corundum (aluminum oxide), As_O defect, spin magnetic moments of 1 and 0 μB in charge states 0 and -1, respectively
functional: HISS
remark: such values missed their lab check
vertical photoluminescence energy for electron capture at charge 0: 2.92 eV
optical ionization energy (vertical) for electron detrapping from charge -1: 5.38 eV
vertical photoluminescence energy for hole capture at charge -1: 4.07 eV
vertical photoionization energy for hole emission from charge state 0: 6.53 eV

diffusion of rhenium atoms along the Σ9 coincidence-site-lattice symmetric tilt boundary (221)[1-10] in fcc iridium
functional: RPBE
remark: the same calculation in r2SCAN missed its lab check; not relaxed in its magnetic state
activation energy in the easiest direction minus the bulk value: -1.54 eV
effective boundary activation energy with segregation, Q_gb + E_seg, minus the bulk activation energy (lowest-Q direction): -1.67 eV

In on Hf's site near the interface of amorphous HfO2 on amorphous InGaZnO4, 1.5 Å into the amorphous HfO2 from interface 1, at a site bonded to 6 O
functional: HISS
remark: one site in one model; includes a wider rearrangement of the stack; involves a charge at which the stack's own anions bond to each other; not converged with the cell's size; the same calculation in HSE06 missed its lab check
(+1/-1) charge transition level above the VBM of amorphous InGaZnO4: 2.28 eV

RuTi [Pm-3m], K on Ru's site, rich limits set by the pure elements or spontaneous vacancies, ignoring other compounds
functional: r2SCAN meta-GGA
remark: not checked against measurements
dissolution energy of K from bulk K (Ru-rich): 7.91 eV
dissolution energy of K from bulk K (Ti-rich): 6.22 eV

bare, unpassivated (10-10) GaN, C atom (bonded to 3 H and O) of intact adsorbed MeOH, surface coverage 1.01 nm⁻²
functional: PBEsol ΔSCF on r²SCAN+rVV10 geometries
remark: its lab check passed, but had no case like this; at best metastable, as a reacted form is lower
E_B(C 1s) (adsorbate-free surface E_vac = 0, calibrated to one experimental line): 292.00 eV

rhombohedral indium gallium zinc oxide (ZnInGaO4) [R3m], Na_In defect, ordered model, charge q = 0, n_def = 1×10²⁰ cm⁻³
functional: PBEsol (partly with r²SCAN force constants) + T-matrix and Boltzmann transport
remark: the same calculation in r2SCAN missed its lab check; the real, disordered material conducts heat much less well
phonon thermal conductivity normal to the c-axis at room temperature: 16.5 W/mK
lattice contribution to the thermal conductivity in the c direction at room temperature: 12.3 W/mK

(001) face of germanium (2×1 structure, rest of the surface covered with H), band of the antisymmetric B-H stretch of BH2 bonded to two Ge (one mode per cell) at the reacting site after the step B2H6(g) → BH3* + BH3(g) (at the two atoms of one dimer (bare Ge and bare Ge)), 2.6 nm² supercell
functional: rev-vdW-DF2
remark: not checked against measurements; the product may have lower forms
infrared band strength per cell for out-of-plane polarisation: 0.0 km/mol

monoclinic zirconium dioxide, (Cl_O + Nb_Zr) complex, charge -1, spin 1/2, on the O site with 3 Zr at a mean 2.09 Å, about C1 symmetry, nucleus: Cl with 1 Nb at 2.39 Å, 2 Zr at 2.45 to 2.61 Å and 3 O at 2.64 to 2.72 Å, part of the defect, 2.39 Å from the atom with the most spin
functional: DD-PBE0 on HSE06 geometries
remark: the isotropic part lacks core polarization
³⁵Cl isotropic hyperfine coupling constant: -0.51 MHz
anisotropic ³⁵Cl hyperfine parameter b (A∥ = a + 2b): -1.02 MHz

single W adatom on the Al_0.75Ru_0.25 top layer of Al(111)
functional: r²SCAN+rVV10
remark: this method missed its lab check on metal adatoms; probably depends on the cell's size; functionals disagree on its spin; the added element's arrangement is assumed; one such structure, met by chance
adsorption energy relative to the gas-phase atom after incorporation into or restructuring of the surface: -7.278 eV

gaseous AlC9H23N2O in the saturated vapor over solid Al2(C7H17N2O)2(Me)4 (C7H17N2O has SMILES CN(C)CC([O-])CN(C)C), molecular crystal, space group P-1, Z = 1 per primitive cell, hypothetical packing taken from the In analogue, ordered model of a disordered crystal
functional: r²SCAN-D4//rev-vdW-DF2
remark: the same calculation in rev-vdW-DF2 missed its lab check on differences between like compounds; melting and decomposition are ignored; this method overstates metal-organics' vapor pressures, on average over tenfold
molar fraction at a saturation vapour pressure of 1 Torr: 0.0023

amorphous In-Ga-Zn oxide (In:Ga:Zn = 2:1:1), Zn atom (neighbours O at 1.94, 1.97, 2.01 and 2.17 Å; H at 1.85 Å; nearest metal Zn at 2.91 Å; 1.85 Å from the defect) at an O vacancy with one H 2.6 Å away (charge -1; as H on metal; the missing O was bonded to 1 In, 1 Ga and 2 Zn; the metals nearest to the vacant site are Ga at 1.6 Å, In at 1.7 Å, Zn at 2.2 Å, Zn at 2.3 Å and Zn at 3.6 Å)
functional: r²SCAN ΔSCF
remark: not checked against measurements; a learned potential made the glass; metals trap two of the electrons, and in HSE06 such forms are almost never as stable as charge +1; without the cell's charged background, about 0.2 eV higher per unit of positive charge
ΔBE(Zn 2p) relative to the Zn mean in the defect-free film: -0.24 eV

Si42C10O64 model of amorphous silicon oxycarbide containing 9 at.% carbon and no hydrogen, reaction Si-O + CH3OH → Si-OCH3 + H-O of one molecule with one Si-O bond, reacted configuration for one typical 1.63 Å bond, starting first shell of attacked Si: 4 O, of departing O: 2 Si, starting angle at O 134°
functional: r²SCAN+rVV10
remark: the glass is a bond-switching model
net Bader charge of the silicon atom under attack: 3.26 e
partial charge (Bader) on the leaving O: -1.50 e
q_Bader(O of the molecule): -1.39 e
Bader charge of the transferred hydrogen: 0.68 e

cubic niobium (Nb) [Im-3m], interstitial Rh diffusion
functional: optB86b-vdW on r²SCAN geometries
remark: not checked against measurements
highest saddle-point energy along the Rh diffusion path relative to bulk Rh: 2.34 eV

pristine Ru(0001) slab, band of the wag of CH2 bonded to C and Ru (one mode per cell) at the reacting site after the step Pt(MeCp)Me3 → C9H15Pt* + H* (Pt(MeCp)Me3 dissociates at a C-H bond of the ring's methyl), 1.0 nm² supercell
functional: DFT (PBEsol)
remark: such values missed their lab check in r2SCAN+rVV10; the product may have lower forms
harmonic normal-mode frequency: 897 cm^-1

gas-phase protolysis TaH3Cp2 + N2H4 → TaH3(NH2NH)Cp + CpH
functional: ωB97X-D3(BJ)
ΔS_rxn at 298 K and 1 bar: 24.8 J/(mol K)
change in zero-point energy on reaction: -8.8 kJ/mol

reaction WO2(OH)-OWO2OH + HO2⁻ (aq, W-O cleavage, anion O-O bond kept, WO3 cluster model), 3 additional explicit water molecules, 1 M etchant, pathway in which the metal first binds the incoming group
functional: r²SCAN-D4/SMD//B3LYP-D4
remark: this method missed its lab check; the metal has fewer neighbors than in many solids, so may react far more easily than its film; the metal may hold too few waters; ωB97M-V's barriers on metals are below measured ones; forms with a further bridge, which can be much lower, were left out
ΔG‡ at 25 °C (maximum rise in G from the reactants or any prior minimum): 39.1 kJ/mol
base-10 logarithm of the per-bond Eyring rate in s⁻¹ at 25 °C and an etchant concentration of 1 mol L⁻¹: 5.9

reaction of adsorbed H2O with adsorbed F to give adsorbed HF and adsorbed OH on Rh(111) pre-covered with 11.9 F atoms per nm², 1.01 nm² surface supercell
functional: RPBE//rev-vdW-DF2
remark: the barrier may be too low, as DFT didn't follow the whole path
activation barrier with respect to the separately adsorbed reactants: 0.74 eV

an α-In2Se3-type monolayer of In2O3, relaxed from a polar start, fourfold metal below and sixfold above
functional: r2SCAN meta-GGA
remark: not checked against measurements; another form is lower than the polar one
E_v vs. top-surface vacuum level: -8.241 eV
E_C − E_vac,top: -7.593 eV

amorphous In-Ga-O with In:Ga = 1:2, O atom (neighbours Ga at 1.86 Å (which has 6 O), Ga at 1.96 Å (6 O), In at 2.10 Å (6 O), Ga at 2.16 Å (5 O)), sample 1, generated by quenching, no defect introduced, smeared by 1 eV, energy axis anchored to the peak position measured for ZnO
functional: r²SCAN with half a core hole
remark: not checked against measurements; a learned potential made the glass
maximum cross-section σ_max of the 1st of 3 O K-edge absorption peaks: 0.87 Mb
O K-edge absorption cross section at the 2nd of 3 peaks: 1.09 Mb
O K-edge XANES intensity at the top of peak 3 of 3 (as a cross section): 0.97 Mb

short-circuited VN(111)/Al0.86Sc0.14N(0001)/VN(111) capacitor with a wurtzite film and N-terminated electrodes, 8 cation layers thick, ordered alloy with minority cations in zigzag chains, rock-salt VN strained to match the film, abrupt interfaces, single domain
functional: spin-polarized r²SCAN+rVV10 on geometries relaxed without spin
remark: the same calculation in r2SCAN+rVV10 missed its lab check; an electrode reconstructed; includes any change in the interface's bonding
change in electron barrier height on polarisation reversal (pointing away from the electrode minus towards it): -0.18 eV

TaAl3 [I4/mmm], D022 structure, in tension along [100], other stresses relaxed
functional: DFT (PBEsol)
true axial stress σ_t under 1% tensile strain: 2.14 GPa
true axial stress σ_t under 2.5% tensile strain: 5.27 GPa
true axial stress σ_t under 5% tensile strain: 10.2 GPa
true axial stress σ_t under 7.5% tensile strain: 14.6 GPa
true axial stress σ_t under 10% tensile strain: 18.1 GPa
true axial stress σ_t under 12.5% tensile strain: 20.4 GPa

a single Pb adatom on monolayer 1T-SnS2
functional: r²SCAN+rVV10
remark: this method missed its lab check on barriers; may depend on the cell and k-mesh
lowest hopping diffusion barrier: 0.273 eV

amorphous Ga-Zn-O with Ga:Zn = 1:5, O atom (bonded to 4 Zn at 1.94 to 2.11 Å), melt-quench model no. 7, without defects
functional: HSE06 on r²SCAN geometries
remark: such values missed their lab check; a learned potential made the glass; the sign means little, as η is near 1
NQCC C_Q for ¹⁷O: 2.04 MHz

interstitial H in amorphous In-Zn oxide (In:Zn = 2:1), 168-atom sample no. 1
functional: DD-PBE0 + transition-state theory with r²SCAN prefactors
remark: a learned potential made the glass; the activation energy is too high, to judge by measurements
log10 of the frequency factor D_0 for diffusion in cm²/s, charge +1, 100–400 °C: -0.9